SOGGA11 predicts that the calcium magnesium germanide CaMgGe (space group P-62m) (remark: without LO-TO splitting) has a highest zone-center phonon of 266 cm⁻¹. LDA predicts that CoPt2Ni5 intermetallic (space group I4/mmm) has a density of states within about 0.2 eV of the Fermi level of 1.460 states/eV per atom, a spin polarisation near the Fermi level of -62.25 % and a largest spin moment on one atom of 1.812 μB. PBEsol predicts that the indium gallium aluminum phosphide In4Ga3AlP8 (space group P-4m2) has an onset of strong absorption (10 per μm) of 2.232 eV, a reflectance at 589 nm of 35.55 %, a refractive index at 589 nm of 3.915 and an extinction coefficient at 193 nm of 2.744. HSE06 predicts that the tungsten molybdenum oxide WMoO6 (space group R3m) (-0.5% biaxial strain in the (0001) plane) has a calculated smallest direct gap of 3.359 eV, an energy relative to the unstrained cell of 0.627 meV/atom and a mean in-plane stress, positive in tension of -1.217 GPa. HSE12s gives Cs2SiAsP (space group Ima2) a calculated smallest direct gap of 2.296 eV. PET-OMat-S (machine-learned potential) gives the hafnium rhodium carbide Hf2Rh6C (space group Fm-3m) a longitudinal speed of sound in a polycrystal of 5.361 km/s, a transverse speed of sound in a polycrystal of 2.872 km/s and an elastic Debye temperature of 393.5 K. PBEsol predicts that the barium tin telluride BaSn2Te3 (space group P-3m1) (P-3m1 order with 33% unlike pairs) has a volume of 34.7 Å³ per atom. r2SCAN predicts that the sodium lanthanum indium iodide NaLaIn2I6 (space group R3) has a shear modulus (Hill average) of 3.58 GPa, a Young's modulus (Hill average) of 9.81 GPa, an elastic constant C11 of 18.80 GPa, an elastic constant C12 of 13.47 GPa and an elastic constant C13 of 9.97 GPa. r2SCAN gives NbSn2S3Se3 (space group R3) (remark: doubtful: the average over energy may be far from the value at the Fermi level itself, and can even change the other way) a density of states within about 0.2 eV of the Fermi level of 0.226 states/eV per atom. r2SCAN gives EuHgPb intermetallic (space group P6_3mc) a formation energy of -0.60 eV per atom. PBEsol gives RePt5 intermetallic (space group P-62m) a formation energy of -0.01 eV per atom. r2SCAN predicts that RhPt5Al4 intermetallic (space group P4/mmm) has a formation energy of -0.82 eV per atom.